DFT results

- slab model of the monoclinic ZrO2 (-111) surface (P21/c, free-standing, 6 cation layers), bare, doped with 2 In for Zr and 1 O vacancy per 44 Å² cell, dopants in the second cation layer: r2SCAN on r2SCAN+rVV10 geometries (remark: not checked against measurements; includes a move of the O vacancy to the surface) solution energy (taking up bixbyite In2O3 and giving off monoclinic ZrO2) 0.727 eV per In, change on doping in the vacuum-level step (face near the dopants minus far face) -0.72 eV